| compound | symmetry | case | method | remark | result |
|---|---|---|---|---|---|
| SrMgRh<sub>4</sub> intermetallic | F-43m | substitutional Cu on the Rh site, 25% Cu substitution | DFT (LDA) | - | density of states within about 0.4 eV of the Fermi level 0.927 states/eV per atom |
| PdAl intermetallic | P2<sub>1</sub>3 | substitutional Au on the Pd site, substitution level 1/16 | AM05 | doubtful: it includes the strain energy of another functional's geometry | substitution energy 0.62 eV |
| Ti4VFe5 | P4/mmm | (101) surface, 11.4 Å film | DFT-PBEsol | - | surface energy 3.22 J/m² |
| rubidium sodium sulfide RbNaS | P4/nmm | substitutional Pb on the Na site, substitution level 1/8 | DFT-r2SCAN | - | calculated widest gap near the Fermi level 2.036 eV; calculated gap between filled and empty levels 0.000 eV |
| Co<sub>2</sub>Sn<sub>3</sub> intermetallic | P6<sub>3</sub>/mmc | (0001) slab, film 18.9 angstroms in thickness | r2SCAN+rVV10 | - | density of states within about 0.2 eV of the Fermi level 0.650 states/eV per atom |
| Ba2Al | P-62m | (10-10) surface, 22.7 Å film | DFT (LDA) | doubtful: it includes the strain energy of another functional's geometry | surface energy 0.66 J/m² |
| WCo<sub>2</sub>Ni intermetallic | I4/mmm | - | DFT-PBEsol | - | formation energy -0.08 eV per atom |
| 1T-titanium(IV) sulfide | P-3m1 | substitutional Y on the Ti site, substitution level 1/9 | HSE06+D3(BJ) | doubtful: it includes the strain energy of another functional's geometry | substitution energy 0.25 eV |
| lithium gold sulfide LiAuS<sub>2</sub> | C2/m | (100) slab, film 6.7 angstroms in thickness | DFT-HSE06 | - | electron affinity 4.99 eV |
| Mg<sub>3</sub>Zn<sub>5</sub>S<sub>5</sub>Se<sub>3</sub> | P3m1 | neutral interstitial F atom, 48 atoms per supercell | r2SCAN+D3(BJ) | doubtful: the moment doesn't fit the electron count, so bands are partly filled on this k-mesh | net spin moment of the cell 0.676 μB; largest spin moment on one atom 0.140 μB |
| Nb<sub>2</sub>RhCo<sub>2</sub> intermetallic | P4/mbm | - | DFT-r2SCAN | - | lattice constant a 6.794 Å; lattice constant c 3.002 Å |
| Ba2ScO4 | I4/mmm | (001) surface, 6.6 Å film | DFT (LDA) | - | calculated band gap 0.00 eV |